First-principles data

[PBEsol ΔSCF on r²SCAN+rVV10 geometries] bare Al(111), O atom (in C6H5CoO; bonded to C) of the adsorbed product of the step CoCp(CO)2 → Co(C5H5)(CO)* + CO*, coverage 0.91 per nm² (remark: not checked against measurements; the product may have lower forms): ΔEB(O 1s) + Φ(adsorbate-free surface), relative to gaseous (C5H5)Co(CO)2, O bonded to C = -2.52 eV
[harmonic transition-state theory on RPBE//rev-vdW-DF2] surface reaction Ir(acac)(CO)₂* → Ir(CH₃C(O)CC(CH₃)O)(CO)₂* + H* on the Ir(211) surface carrying 7.7 preadsorbed O per square nanometre, 1.82 nm² cell, acac: acetylacetonate (remark: may be too fast, as any rise to the separated fragments isn't counted): log10 of the reactive sticking coefficient at 300 °C, neglecting site blocking by the layer = -30.7
[HSE06 ΔSCF on r²SCAN geometries] amorphous InGaZnO₄, In atom (with a share of the trapped electrons; neighbours O at 2.09, 2.15, 2.19 and 2.45 Å; nearest metal Zn at 2.65 Å; 1.82 Å from the defect) at an O vacancy holding one H (charge -1; as H on metal; the missing O was bonded to 2 In, 1 Ga and 1 Zn; nearest metals In at 1.8 Å, Zn at 1.9 Å, Ga at 2.3 Å, In at 2.6 Å and Zn at 3.0 Å) (remark: not checked against measurements; a learned potential made the glass; it may ionize in a larger cell; metals trap two of the electrons, and in HSE06 such forms are almost never as stable as charge +1; without the cell's charged background, about 0.2 eV higher per unit of positive charge): ΔBE(In 3d) relative to the In mean in the defect-free film = -1.30 eV
[DD-r²SCAN] beta-gallium(III) oxide, carbon incorporated on the oxygen sublattice paired with calcium incorporated on the gallium sublattice, in its lowest form at each charge (remark: the supercell may bias an open shell's anisotropy; not checked against measurements): strain derivative of the formation energy in charge state 0 under tensile biaxial strain in the (001) plane = -221 meV/%, strain derivative of the defect formation energy under uniaxial tension along [100], charge state 0 = -17 meV/%
[ωB97M-V//ωB97X-D3(BJ)] gas-phase silylation Ru(acac)2(CO)2 + SiH2Cl2 → Ru(SiHCl2)(acac)(CO)2 + Hacac, Hacac: acetylacetone (enol), acac: acetylacetonate (remark: not checked against measurements): reaction enthalpy ΔHr (298 K) = -5.9 kJ mol⁻¹, reaction Gibbs free energy (T = 100 °C, p = 1 bar) = -14.9 kJ mol⁻¹, reaction Gibbs free energy (T = 200 °C, p = 1 bar) = -17.5 kJ mol⁻¹, reaction Gibbs free energy (T = 300 °C, p = 1 bar) = -20.0 kJ mol⁻¹, reaction Gibbs free energy (T = 400 °C, p = 1 bar) = -22.6 kJ mol⁻¹
[BEEF-vdW on rescaled rev-vdW-DF2 geometries] Zr substituting for one Cu atom in the first layer of the Cu(110) surface (remark: the same calculation in rev-vdW-DF2 missed its lab check on pure metals): formation energy of substitutional Zr on the Cu site (referenced to the elemental solids) = 0.62 eV, segregation energy E_seg with respect to the same type of site at a depth of 3.7 Å (negative if this site is favoured) = 0.17 eV
[HSE06 ΔSCF on r²SCAN+rVV10 geometries] clean bixbyite Y₂O₃(111) surface, surface Y atom (bonded to 5 O, and to 2 O of the adsorbate; 1.1 Å below the adsorbate-free surface's top heavy atom) beside reacted acetylacetone (enol) (split into C5H7O2 (on Y) and H (on O)), coverage 0.52 per nm² (remark: its lab check passed, but had no case like this; its calibration, in a metal, may not carry over; other products may be lower; less sure for a transition metal in a compound): Y 3d5/2 core-level binding energy (CLBE, from the surface's pre-adsorption vacuum level, aligned to one measured peak) = 161.22 eV
[r²SCAN with HSE06 band edges] silicon carbodiimide nitride (space group Aea2, no. 41), potassium incorporated on the silicon sublattice (remark: a further charge may be stable): most positive stable charge state = 3 e, q_min (lowest stable charge state) = -3 e
[PBEsol ΔSCF on r²SCAN+rVV10 geometries] bare W(110), surface W atom (bonded to H and 10 W; level with the adsorbate-free surface's top heavy atom) beside intact adsorbed (benzene)(1,3-cyclohexadiene)ruthenium, coverage 0.88 per nm² (remark: its lab check passed, but had no case like this; partly dissociated, with a bond stretched by over 18%): W 4f7/2 core-level binding energy relative to EF (calibrated against one experimental peak) = 31.22 eV, W 4f7/2 chemical shift referenced to the substrate's own W 4f7/2 line = -0.17 eV
[RPBE on r²SCAN geometries] vanadium mononitride (space group P6̄m2, no. 187), calcium diffusion via vacancies, on V's site, paired with a vacancy of V (remark: not checked against measurements; a structure wasn't relaxed in its final electronic state; activation energies built on it missed their lab check): in-plane migration barrier, (001) plane = 2.50 eV, upper bound on the migration barrier for three-dimensional diffusion = 2.71 eV, highest saddle-point energy for solute jumps, relative to the most stable solute–vacancy pair = 0.60 eV
[r²SCAN+rVV10] free-standing Hf₀.₅Zr₀.₅O₂ slab (parent phase: polar orthorhombic Pca21, orientation: (100), cation layers: 6), polar axis c, Hf and Zr in alternate planes, 1×2 cell, bare, doped with 1 Mg for Hf and 1 O vacancy per 51 Å² cell, dopants in the second cation layer at the face with the lower vacuum level before doping (remark: this method missed its lab check; the doped film is only metastable with the dopants in the middle; includes a rearrangement of a face with the dopants in the middle): E_seg, energy with the dopant at the segregated site minus that with it at the film center = -0.583 eV per Mg
[HSE06 (relaxed in HSE06)] molecule of O₂ occupying an interstice in an amorphous oxide of In and Zn in the atomic ratio 1:2, at a site beside a void where it rests at charge 0 as a triplet O2 molecule, with O bonded to Zn at 2.25 Å, Zn at 2.41 Å, and O bonded to no metal, Fermi level at the conduction band minimum, against O2 gas (remark: a learned potential made the glass; not checked against measurements, and a related check on crystals missed; without dispersion; one site in one model): E_f (q = -2) = 0.32 eV
[HISS + transition-state theory with a kT/h prefactor] Ge dangling bond, two Ge and one Si backbonds, near the SiO₂/Si₀.₂₅Ge₀.₇₅(001) interface with relaxed Si₀.₂₅Ge₀.₇₅, 0.5 Å into the Si0.25Ge0.75 from interface 2, total charge 0, reaction: Ge-H + H2O → Ge-OH + H2 (remark: one path at one site in one model; the products have a lower arrangement; not checked against measurements): zero-point-corrected log10 of the reverse reaction rate in s⁻¹ at 125 °C = 0.2, zero-point-corrected log10 of the reverse reaction rate in s⁻¹ at 400 °C = 5.6
[r²SCAN+rVV10] bare Ru(0001) surface, band of the rock of CH2 bonded to C and Zn (one mode per cell) at the reacting site after the step ZnEt2 → ZnEt* + Et*, 1.0 nm² cell (remark: the product may have lower forms): participation of the named motion in the band = 74 %
[r²SCAN with HSE06 band edges] ScAl7N8 (space group Cm), interstitial Mn, an ordered alloy (remark: a lower state may be missing; less sure for a partly filled d or f shell; the host's gap may be too narrow): (2+/+) charge transition level above the VBM = 3.02 eV, (2+/+) charge transition level below the CBM = 2.32 eV, (+/−) charge transition level above the VBM = 4.26 eV, (+/−) charge transition level below the CBM = 1.09 eV
[r²SCAN] amorphous indium gallium zinc oxide with an atomic ratio of In:Ga:Zn = 4:1:1, In atom (bonded to 6 O at 2.16 to 2.41 Å), defect-free, quenched sample 5 (remark: such values missed their lab check, which had only other elements; a learned potential made the glass): ¹¹⁵In quadrupolar coupling constant C_Q = 268 MHz, electric-field-gradient (EFG) asymmetry η = 0.32